Simulation summary

Compound  Case  Theory  Remark  Result
amorphous oxide of Ga and Zn in the atomic ratio 5:1  O atom (bonded to 3 Ga; 2.77 Å from the defect) at an O vacancy (charge +2; the missing O was bonded to 3 Ga; nearest metals Ga at 2.6 Å, Ga at 2.7 Å, Ga at 2.8 Å, Ga at 3.0 Å and Ga at 3.4 Å)  r²SCAN  such values missed their lab check; a learned potential made the glass  ¹⁷O quadrupolar coupling constant C_Q 6.10 MHz; asymmetry parameter of the nuclear quadrupole interaction 0.45
amorphous oxide of Ga and Zn in the atomic ratio 2:1  O atom (neighbours Ga at 1.82 Å (which has 4 O), Ga at 1.85 Å (4 O), Zn at 2.07 Å (5 O); 2.41 Å from the defect) at an O vacancy with one H 2.2 Å away (charge -1; as H on metal; the missing O was bonded to 2 Ga and 1 Zn; the metals nearest to the vacant site are Ga at 1.2 Å, Zn at 1.9 Å, Ga at 2.4 Å, Ga at 2.7 Å and Zn at 3.1 Å)  LAK on r²SCAN geometries  such values missed their lab check; a learned potential made the glass; metals trap two of the electrons  ¹⁷O quadrupolar coupling constant C_Q 5.04 MHz; asymmetry parameter of the nuclear quadrupole interaction 0.35
amorphous oxide of In and Ga in the atomic ratio 1:1  O atom (neighbours Ga at 1.80 Å (which has 4 O), In at 2.07 Å (6 O), In at 2.20 Å (4 O); 2.87 Å from the defect) at an O vacancy with one H 2.6 Å away (charge -1; as H on metal; the missing O was bonded to 2 In and 1 Ga; the metals nearest to the vacant site are Ga at 1.6 Å, In at 1.9 Å, In at 2.0 Å, Ga at 3.6 Å and In at 3.7 Å)  LAK on r²SCAN geometries  such values missed their lab check; a learned potential made the glass; metals trap two of the electrons, and in HSE06 such forms are almost never as stable as charge +1  ¹⁷O quadrupolar coupling constant C_Q 4.84 MHz; asymmetry parameter of the nuclear quadrupole interaction 0.73
amorphous In-Zn oxide (In:Zn = 1:2)  O atom (bonded to 2 In and 2 Zn; 2.59 Å from the defect) at interstitial H (charge +1; as a hydroxyl; nearest metals Zn at 2.3 Å, In at 2.7 Å, Zn at 2.8 Å, In at 2.9 Å and Zn at 3.0 Å)  LAK on r²SCAN geometries  such values missed their lab check; a learned potential made the glass; includes a lasting rearrangement of the glass  ¹⁷O quadrupolar coupling constant C_Q -1.34 MHz